Computed values

Compound, Case, Theory, Remark, Average M–O_2c bond length on the negative polar face [Å], Mean QTAIM charge of O coordinated by 2 cations at the negative-polarization surface [e], Average M–O_3c bond length on the negative polar face [Å], Mean QTAIM charge of O coordinated by 3 cations at the negative-polarization surface [e]
"free-standing Hf0.5Zr0.5O2 slab (parent phase: polar orthorhombic Pca21, orientation: (011), cation layers: 8)", "polar axis c, Hf and Zr in alternate planes, with 1 × (O²⁻ added on the positive face and O²⁻ taken off on the negative face) per 37 Å² cell", r²SCAN+rVV10, not checked against measurements; it may have no barrier to the lower form; only metastable, 2.05, -1.33, 2.12, -1.32